Task: estimate the r2SCAN+rVV10 result for the band of the bend of GeH bonded to Ge and two Si (mixed with the bend of GeH bonded to three Si; 2 modes per cell) at the reacting site before the step Si-H* + MoO2Cl2 → Si-MoO2Cl* + HCl on Si0.5Ge0.5(100)-(2×1), with one H on each dimer atom (1.2 nm² cell) (remark: one random arrangement of the alloy).
Answer: min. harmonic freq. in the band 561 cm^-1 and position of the band's highest-lying mode in the harmonic approximation 567 cm^-1

Task: estimate the r2SCAN+rVV10 result for the band of the umbrella of CH3 bonded to N (4 modes per cell) at the reacting site after the step O-H* + SiMe2(NMe2)2 → O-SiMe(NMe2)2* + CH4 on α-cristobalite SiO2(101) surface with 4.9 single silanol groups per nm² (1.6 nm² surface cell) (remark: such values missed their lab check in r2SCAN+rVV10; the product may have lower forms).
Answer: min. harmonic freq. in the band 1433 cm^-1 and position of the band's highest-lying mode in the harmonic approximation 1468 cm^-1

Task: estimate the r2SCAN+rVV10 result for the band of the symmetric N-H stretch of weakly hydrogen-bonded NH2 bonded to Al (6 modes per cell) on AlN(0001) with three NH2 and one NH3 per four surface Al atoms (one adsorbate on each) (1.0 nm² surface cell) (remark: the slab has an unscreened polarization field).
Answer: min. harmonic freq. in the band 3477 cm^-1 and position of the band's highest-lying mode in the harmonic approximation 3488 cm^-1

Task: estimate the r2SCAN+rVV10 result for the band of the bend of SiH bonded to three Si (4 modes per cell) at the reacting site before the step Si2H5* → SiH* + SiH4(g) (at two bonded surface atoms (Si-Si2H5 and Si-H)) on otherwise hydrogen-terminated Si(110) surface (1.3 nm² surface cell).
Answer: min. harmonic freq. in the band 609 cm^-1 and position of the band's highest-lying mode in the harmonic approximation 640 cm^-1

Q: What does r2SCAN+rVV10 give for the band of the symmetric C-H stretch of CH3 bonded to Si (3 modes per cell) at the reacting site after the step O-H* + SiMe3(NMe2) → O-SiMe3* + HNMe2 on hydroxylated (0001) surface of wurtzite ZnO with 5.6 bridging OH groups per nm² (1.1 nm² surface cell) (remark: such values missed their lab check in r2SCAN+rVV10; the slab has an unscreened polarization field; the product may have lower forms)?
A: The min. harmonic freq. in the band is 2982 cm^-1 and the position of the band's highest-lying mode in the harmonic approximation is 3004 cm^-1.

Q: What does r2SCAN+rVV10 give for the band of the O-H stretch of hydrogen-bonded OH bonded to two Hf (3 modes per cell) at the reacting site before the step O-H* + HfCl4 → O-HfCl3* + HCl on hydroxylated m-HfO2(001) (7.6 μ-OH per nm²) (1.1 nm² surface cell) (remark: such values missed their lab check in r2SCAN+rVV10)?
A: The min. harmonic freq. in the band is 3440 cm^-1 and the position of the band's highest-lying mode in the harmonic approximation is 3445 cm^-1.

Task: estimate the r2SCAN+rVV10 result for the band of the C-C stretch of CH bonded to two C and Hf (the higher in wavenumber of 2 such; 2 modes per cell) at the reacting site after the step N-H* + HfCp(NMe2)3 → N-Hf(C5H5)(NMe2)2* + HNMe2 on β-Si3N4(0001) with 6.0 NH2 and 6.0 NH per nm² (1.5 nm² cell) (remark: such values missed their lab check in r2SCAN+rVV10; the product may have lower forms).
Answer: min. harmonic freq. in the band 1390 cm^-1 and position of the band's highest-lying mode in the harmonic approximation 1395 cm^-1

Q: What does r2SCAN+rVV10 give for the band of the bend of GeH bonded to three Ge (4 modes per cell) at the reacting site after the step GeH4(g) → GeH3* + H* (at two bonded surface atoms (bare Ge and bare Ge)) on otherwise hydrogen-terminated Ge(110) surface (1.4 nm² surface cell) (remark: the product may have lower forms)?
A: The min. harmonic freq. in the band is 566 cm^-1 and the position of the band's highest-lying mode in the harmonic approximation is 578 cm^-1.

Task: estimate the r2SCAN+rVV10 result for the band of the Si-H stretch of SiH bonded to two C and Si (2 modes per cell) at the reacting site before the step CH3(g) + H* → CH4(g) (at a surface Si atom) on H-covered 3C-SiC(001)-2×1 (1.5 nm² cell).
Answer: min. harmonic freq. in the band 2189 cm^-1, position of the band's highest-lying mode in the harmonic approximation 2209 cm^-1, harmonic frequency (E ⊥ surface) 2209 cm^-1 and harmonic vibrational frequency (E ∥ surface) 2189 cm^-1

Task: estimate the r2SCAN+rVV10 result for the band of the bend of OH bonded to two Al (the 2nd highest in wavenumber of 3 such; 2 modes per cell) at the reacting site before the step O-H* + MoCl5 → O-MoCl4* + HCl on hydroxylated α-Al2O3(0001), with 15.3 bridging OH per nm² (1.4 nm² cell) (remark: such values missed their lab check in r2SCAN+rVV10; less sure, as it couples to atoms that were held).
Answer: min. harmonic freq. in the band 802 cm^-1 and position of the band's highest-lying mode in the harmonic approximation 814 cm^-1

Task: estimate the r2SCAN+rVV10 result for the band of the antisymmetric Ga-N stretch of NH bonded to three Ga (mixed with the skeletal bend at NH bonded to three Ga; skeletal bend at Ga bonded to three N and O; 11 modes per cell) on OH/H-terminated GaN(10-10) (one OH on each surface Ga, one H on each surface N) (1.0 nm² surface cell) (remark: less sure, as it couples to atoms that were held).
Answer: min. harmonic freq. in the band 567 cm^-1 and position of the band's highest-lying mode in the harmonic approximation 624 cm^-1